Task: estimate the rev-vdW-DF2 result for Mo2SSe3 (Pmn21) (-2.4% biaxial strain in the (001) plane, other dimensions held) (remark: doubtful).
Answer: conduction-band effective mass 0.48 mₑ

Task: estimate the GGA-PBEsol result for a sheet of SnO (-3% uniaxial strain along a shortest lattice vector).
Answer: conduction-band effective mass 0.98 mₑ

Q: What does GGA-PBE give for Mg$_{3}$Zn$_{3}$SSe$_{5}$ (Cm, no. 8) (+2.25% biaxial strain in the (001) plane)?
A: The conduction-band effective mass is 0.14 mₑ.

Q: What does GGA-PBEsol give for 51R-silicon carbide (+1.5% uniaxial strain along [0001])?
A: The conduction-band effective mass is 0.49 mₑ.
Experiment gives unstrained SiC (phase not stated) an electron mass of 0.6 m_e (mean value).

Q: What does r2SCAN meta-GGA give for AlBN$_{2}$ (P$\bar{6}$m2, no. 187) (at 6 GPa)?
A: The conduction-band effective mass is 0.57 mₑ.

Task: estimate the GGA-PBEsol result for chalcopyrite silver gallium telluride (remark: doubtful: the gap is so narrow that the bands may be inverted).
Answer: conduction-band effective mass 0.03 mₑ

Task: estimate the RPBE result for rhombohedral BiAlO$_{3}$ (-3% biaxial strain in the (0001) plane).
Answer: conduction-band effective mass 0.37 mₑ

Task: estimate the DFT-LDA result for cubic SrSnO3 (Pm-3m) (+2% uniaxial strain along [111]).
Answer: conduction-band effective mass 0.16 mₑ

Task: estimate the GGA-PBEsol result for BeZnSTe (Cm, no. 8) (+1.6% biaxial strain in the (001) plane, other dimensions held) (remark: doubtful).
Answer: conduction-band effective mass 0.42 mₑ

Q: What does optB86b-vdW give for CsCl-type TlBr (Pm-3m)?
A: The conduction-band effective mass is 0.20 mₑ.
Measurements on TlBr (Pm-3m) find an electron mass of 0.525 m_e (CsCl structure, polaron mass, R point).

Q: What does GGA-PBEsol give for TiSi$_{3}$C$_{4}$ (P$\bar{4}$m2, no. 115)?
A: The conduction-band effective mass is 0.37 mₑ.

Task: estimate the GGA-PBE result for ordered Hf$_{0.5}$Zr$_{0.5}$O$_{2}$ (P2$_{1}$/m, no. 11) (+2.25% shear strain between [001] and [010]).
Answer: conduction-band effective mass 0.90 mₑ

Q: What does DFT-LDA give for ordered In$_{0.5}$Al$_{0.5}$P (R3m, no. 160) (-2.4% uniaxial strain along [11-20])?
A: The conduction-band effective mass is 0.36 mₑ.

Task: estimate the DFT-LDA result for MgZnSSe (P3m1, no. 156).
Answer: conduction-band effective mass 0.16 mₑ

Q: What does PBE+D3 give for In$_{3}$GaAl$_{2}$N$_{6}$ (Cm, no. 8) (+2% biaxial strain in the (100) plane, other dimensions held)?
A: The conduction-band effective mass is 0.11 mₑ.

Task: estimate the rev-vdW-DF2 result for MgSn$_{2}$GeO$_{4}$ (Cm, no. 8).
Answer: conduction-band effective mass 2.44 mₑ